Calculated properties

freestanding HfO₂ thin film with (111) surfaces and 5 cation layers derived from the cubic P-43m structure, 2 H₂O(ads) per side per cell, cell area 44 Å² by r2SCAN+rVV10 (remark: not checked against measurements; the film left that phase as it relaxed, and what it became depends on the search; sensitive to the arrangement of H) → mean M–(μ_3-O) bond distance on the face with the higher vacuum energy level 2.10 Å, average Bader charge of O bonded to 3 cations at the surface with the higher vacuum level -1.31 e, mean M–(μ_4-O) bond distance on the face with the higher vacuum energy level 2.18 Å, average Bader charge of O bonded to 4 cations at the surface with the higher vacuum level -1.35 e, average cation–OH bond length for OH coordinated to 1 cation on the higher-vacuum-level face 2.04 Å, average partial charge (Bader) on OH attached to 1 cation on the face where the vacuum level is higher -0.65 e